First-principles data

With r2SCAN, we obtain for Au₂P₂Pb (space group Cmcm, #63) ((010) plane strained biaxially by -0.75%) a DOS within ~0.2 eV of E_F of 0.321 states/eV per atom.
Calculations on CoCuNb₂Sn₂ (space group P3m1, #156) with PBE yield a DOS within ~0.2 eV of E_F of 0.835 states/eV per atom.
With LAK, we obtain for hexagonal close-packed niobium metal a DOS within ~0.2 eV of E_F of 1.416 states/eV per atom.
Calculations on AgAs₂MnSr (space group I4̄m2, #119) with optB88-vdW yield a DOS within ~0.2 eV of E_F of 0.267 states/eV per atom, a degree of spin polarisation around E_F of 72.25 % and a largest on-site spin moment of 3.707 Bohr magnetons.